compound	symmetry	case	functional	remark	surface energy [J/m2]	measured
GeSi4C	Cm	(010) surface, 7.1 Å film	LDA	doubtful: it includes the strain energy of another functional's geometry	1.41	-
TlI	Fm-3m	(001) surface, 10.7 Å film	PBE	-	0.07	-
FeNiGeSi(100) slab	P2₁	film thickness 4.5 Å	PBE	doubtful	1.16	-
alpha-lithium oxide(311) slab	-	film thickness 12.6 Å	MACE-MPA-0+D3(BJ) (machine-learned potential)	-	2.04	-
CdMgTe₂(112̄0) slab	P3m1	film thickness 4.6 Å	PET-MAD-S 1.6 (machine-learned potential)	-	0.27	-
zirconia (ZrO₂)	Pca2₁	(100) surface, film thickness 13.3 Å	PBE	-	1.13	ZrO2 (monoclinic, P21/c): mean surface energy = 2.9 J/m² (surface enthalpy, hydrated surface, averaged over facets, calorimetry on nanoparticles)
β-silver telluride(010) slab	P2₁/c	film thickness 8.8 Å	PET-MAD-S 1.6 (machine-learned potential)	-	0.26	-
PtCu₅(101̄0) slab	P3̄m1	film thickness 9.0 Å	LDA	doubtful: it includes the strain energy of another functional's geometry	1.98	-
Zn₅S₃SeTe(100) slab	Imm2	film thickness 7.9 Å	PET-OMat-S (machine-learned potential)	-	0.30	-
antifluorite lithium selenide(111) slab	-	film thickness 10.3 Å	PET-OMat-S (machine-learned potential)	-	0.28	-
TlGaPAs	R3m	(11-20) surface, 8.3 Å film	LDA	-	0.63	-
TiNiCu	I4mm	(110) surface, 4.4 Å film	PBE	-	1.68	-
TiSi2-type titanium digermanide(100) slab	-	film thickness 6.3 Å	LDA	doubtful: it includes the strain energy of another functional's geometry	1.92	-
TiTaRu2	P4/mmm	(110) surface, 6.5 Å film	PBEsol	-	2.59	-
FeB-type hafnium monosilicide(010) slab	Pnma	film thickness 7.5 Å	PBE	-	1.88	-
CrMoCN	P3m1	(11-20) surface, 8.4 Å film	r2SCAN	doubtful: it includes the strain energy of another functional's geometry	2.48	-
SrCu₂Ga(112̄0) slab	R3̄m	film thickness 8.4 Å	PBEsol	-	1.08	-
CaNi₂Ge₂(100) slab	I4/mmm	film thickness 6.1 Å	PBEsol	-	1.35	-
HfWN₂(112̄0) slab	P6̄m2	film thickness 7.4 Å	PBE	-	2.34	-
B1 strontium telluride(110) slab	-	film thickness 11.7 Å	PBE	doubtful: it includes the strain energy of another functional's geometry	0.58	-
Mn₃Sn(0001) slab	P6₃/mmc	film thickness 4.2 Å	r2SCAN	doubtful: it includes the strain energy of another functional's geometry	0.80	-
Ti₂NBr(112̄0) slab	P6̄m2	film thickness 6.2 Å	PBE	-	0.48	-
ilmenite-type MgSnO3	R-3	(0001) surface, 9.4 Å film	revPBE+D3(BJ)	doubtful: it includes the strain energy of another functional's geometry	1.59	-
Sn₂GeSTe₂(112̄0) slab	P3m1	film thickness 8.4 Å	MACE-MPA-0 (machine-learned potential)	-	0.15	-
orthorhombic distrontium silicide(010) slab	-	film thickness 5.2 Å	PBE+D3(BJ)	-	0.75	-
cesium hexafluoroantimonate (CsSbF₆)	R3̄	(112̄0) surface, film thickness 11.3 Å	optB88-vdW	-	0.24	-
In₃P₂As(010) slab	Imm2	film thickness 18.9 Å	LDA	doubtful: it includes the strain energy of another functional's geometry	0.76	-
InAl₃(0001) slab	P6₃/mmc	film thickness 12.8 Å	r2SCAN	doubtful: it includes the strain energy of another functional's geometry	0.51	-
ScInN₂(010) slab	C2/m	film thickness 4.8 Å	r2SCAN	-	2.53	-
MnP-type iron monophosphide(100) slab	Pnma	film thickness 7.6 Å	PET-OMat-S (machine-learned potential)	not the ground state	2.32	-
In₂AlGaP₄(010) slab	Cm	film thickness 10.1 Å	r2SCAN	-	0.81	-
Pt3Hg	Pm-3m	(111) surface, 4.6 Å film	optB88-vdW	-	1.61	-